The reaction Ru(tmm)(CO)3 → Ru(tmm)(CO)2* + CO (Ru(tmm)(CO)3 = tricarbonyl(trimethylenemethane)ruthenium) at a full inhibitor layer of acetic acid (bound by AcOH + OH* → C2H3O2* + H2O; 3.4 per nm²), less one molecule per cell, on amorphous SiO2 with 4.1 OH per nm² (1.45 nm² cell, gas at 10 Pa) was studied in transition-state theory on HSE06-D3(BJ)//r2SCAN+rVV10 (remark: not checked against measurements; one patch of a glass that a learned potential made; the slab has a lower form; with estimated vibrations), where its log10 of the net turnover frequency in s⁻¹ at 150 °C, neglecting competing reactions equals -16.1, its log10 of the net turnover frequency in s⁻¹ at 250 °C, neglecting competing reactions equals -13.3 and its log10 of the net turnover frequency in s⁻¹ at 350 °C, neglecting competing reactions equals -11.4.